Computed values

potassium tetrabromoplatinate(II) in P4/mmm, No. 123, +2% biaxial strain parallel to (001) / PBEsol / average electron effective mass: 0.73 m0
zinc-blende gallium phosphide / SCAN / average electron effective mass: 0.32 m0 [measured: electron mass 0.254 m_e (n-type, cyclotron mass, B along [100], pulsed-field cyclotron resonance)]